Calculated properties

Compound, Space group, Functional, Atomic volume [A^3/atom]
Fe7Ni2, P-31m, HSE06, 12
Ag3BiSe4, I-42m, PET-OMat-S (machine-learned potential), 29
In2CoSn, P63/mmc, SevenNet-l3i5 (machine-learned potential), 20
CdHgZn4O6, P3m1, PBEsol, 13